Calculated properties

Hf<sub>4</sub>TaMo<sub>3</sub>Ge<sub>4</sub> [#6] | BEEF-vdW | formation energy: -0.54 eV/atom
Mn<sub>2</sub>VS<sub>4</sub> [#12] | SevenNet-l3i5 (machine-learned potential) | formation energy: -0.68 eV/atom
SrMg<sub>2</sub>I<sub>6</sub> [#12], two-dimensional crystal, 1 monolayer | r²SCAN+D3(BJ) | formation energy: -1.63 eV/atom
Ag5Au3CuSn2 [Cm] | WC (remark: doubtful: it includes the strain energy of another functional's geometry) | formation energy: 0.03 eV/atom
Rh<sub>6</sub>NiPt [#65] | DFT-LDA (remark: doubtful: it includes the strain energy of another functional's geometry) | formation energy: 0.03 eV/atom
PbCdSnTe<sub>3</sub> [#44] | r²SCAN | formation energy: -0.38 eV/atom
TiIrZn<sub>2</sub> [#216] | PET-MAD-S 1.6 (machine-learned potential) | formation energy: -0.47 eV/atom
Ba<sub>2</sub>CaGa<sub>2</sub>P<sub>4</sub> [#12] | GGA-PBEsol | formation energy: -0.89 eV/atom
Ta2S [P4/nmm] | PET-MAD-S 1.6 (machine-learned potential) (remark: doubtful: it includes the strain energy of another functional's geometry) | formation energy: -0.70 eV/atom
Rh3CuNi4 [Cmmm] | SevenNet-l3i5 (machine-learned potential) | formation energy: 0.05 eV/atom
NbW2MoS8 [Pm] | r²SCAN (remark: doubtful: it includes the strain energy of another functional's geometry) | formation energy: -1.02 eV/atom
VMo<sub>2</sub> [#11] | PET-OMAD-S (machine-learned potential) | formation energy: -0.08 eV/atom
BeNa2SnSe4 [I-42m] | PBEsol+D3(BJ) (remark: doubtful: it includes the strain energy of another functional's geometry) | formation energy: -0.66 eV/atom
Au<sub>2</sub>HgGeS<sub>4</sub> [#31] | PET-OMAD-S (machine-learned potential) | formation energy: -0.12 eV/atom
NbVB [#139] | GGA-PBEsol | formation energy: -0.60 eV/atom
Cu<sub>2</sub>ZnGa<sub>2</sub>Se<sub>3</sub>S<sub>2</sub> [#8] | r²SCAN | formation energy: -0.67 eV/atom